Computed values

[r²SCAN] ScTiAs (P4/nmm): Sc 3d projected DOS at the Fermi level (states/eV per Sc atom) = 1.08, Ti 3d projected DOS at the Fermi level (states/eV per Ti atom) = 1.01, As 4s projected DOS at the Fermi level (states/eV per As atom) = 0.005, As 4p projected DOS at the Fermi level (states/eV per As atom) = 0.039
[r²SCAN] Y2Rh4Ga3Ge (P-4m2): resistivity × MFP, worst axis = 29.6 ×10⁻¹⁶ Ω m²
[r2SCAN+rVV10] Rb6Br5F (C2/m): calculated bandgap = 4.8 eV
[r²SCAN] La2AuSi2 (C2/m): atomic volume = 24 Å^3/atom
[HSE06] Tl2Sc2SnSe6 (C2/m): calculated bandgap = 0.6 eV
[r²SCAN] ScMg4Zn7 (P3m1): 3d orbital population per Sc atom (occupied states) = 2.3, occupied Sc 3d band center relative to the Fermi level = -1.69 eV, 3d orbital population per Zn atom (occupied states) = 10, occupied Zn 3d band center relative to the Fermi level = -7.76 eV
[r²SCAN] Nb2PtS5 (C2/m): wavelength of the reflectance dip = 740 nm, reflectance at the dip minimum = 31 %
[r2SCAN+rVV10] Ba5Ga4Se10 (Fmm2): E_hull = 2 meV/atom, cohesive energy per atom = 4.28 eV atom⁻¹, calculated density = 5.42 g/cm3
[r²SCAN] Cs2Am3O6 (C2/m): μ_0M_s = 0.86 T, degree of spin polarisation at the Fermi energy = 100 %
[r²SCAN] Co2RuGa3 (P4/mmm): atomic volume = 12 Å^3/atom
[r²SCAN] Co7Al3 (C2/m): shortest Co–Co distance = 2.42 Å, nearest-neighbour bond length d(Co–Al) = 2.43 Å
[r²SCAN] Zr9C4O2 (P-3c1): calculated bandgap = 0.0 eV
[r²SCAN] Sc4PS3 (Cmmm): B_0 = 102 GPa
[r²SCAN] NdCoGe3 (I4mm): B_0 = 106 GPa
[r²SCAN] ordered MgSe0.5S0.5 (P3m1): dE_g/dP = 85.0 meV/GPa, calculated derivative of the band gap with respect to ln V = -4.60 eV, calculated direct band gap deformation potential ∂E_g,dir/∂ln V = -4.60 eV, inverse volume compressibility = 54.1 GPa
[r²SCAN] Zr6GaC4 (Cmcm): elastic constant C11 = 349 GPa, elastic constant C12 = 106 GPa, elastic constant C13 = 89.4 GPa, elastic constant C22 = 326 GPa, elastic constant C23 = 105 GPa, elastic constant C33 = 303 GPa
[r²SCAN] GdHO (gadolinium hydride oxide) (F-43m): DOS effective mass m_d* of the conduction band = 2.4 mₑ, N_c at room temperature = 9.5e+19 per cm³, energy offset of the next same-spin conduction band = 0.00 eV, hole eff. mass = 2.8 mₑ, valence band DOS mass = 9.7 mₑ, effective density of states in the valence band at room temperature = 7.6e+20 per cm³
[r2SCAN+rVV10] Pa2SeBr8 (C2/m): Bader partial charge averaged over Pa sites = 2.37 e, Bader partial charge averaged over Se sites = -0.76 e, Bader partial charge averaged over Br sites = -0.50 e
[r²SCAN] Mn2PtAl (I-4m2): Mn 3d projected DOS at the Fermi level (states/eV per Mn atom) = 0.55, Pt 5d projected DOS at the Fermi level (states/eV per Pt atom) = 0.16, Al 3p projected DOS at the Fermi level (states/eV per Al atom) = 0.26
[r²SCAN] Y5PtS4 (I4/mmm): DOS at the Fermi level (SOC included) = 0.42 per eV per atom, spin-orbit-corrected cohesive energy E_coh = 5.78 eV atom⁻¹
[r²SCAN] Y2Cu2Al3 (C2/m): elastic constant C44 = 85.3 GPa, elastic constant C55 = 39.5 GPa, elastic constant C66 = 63.0 GPa, elastic constant C15 = 11.1 GPa, elastic constant C25 = -15.7 GPa, elastic constant C35 = 12.4 GPa
[r²SCAN] NaPd3Si2 (Imm2): average volume of sodium atoms by Bader partitioning = 9.2 Å^3, average volume of palladium atoms by Bader partitioning = 20.4 Å^3, average volume of silicon atoms by Bader partitioning = 13.7 Å^3
[r2SCAN+U shifted to the HSE06 gap] LiIn2CrF6 (Fm-3m): static index of refraction (electronic only) = 1.89, ε_inf = 3.58, real part of the complex refractive index at 589 nm = 1.95, Abbe no. = 19, lowest photon energy with direct absorption coefficient α_dir ≥ 1 μm⁻¹ = 3.56 eV, calculated absorption onset relative to the band gap = 0.36 eV
[r2SCAN shifted to the HSE06 gap] hexagonal gadolinium(III) hydride (P-3c1): static index of refraction (electronic only) = 2.59, ε_inf = 6.72, real part of the complex refractive index at 589 nm = 3.01, birefringence Δn at long wavelengths = 0.082, double refraction for 589 nm light = 0.099, lowest photon energy with direct absorption coefficient α_dir ≥ 1 μm⁻¹ = 2.13 eV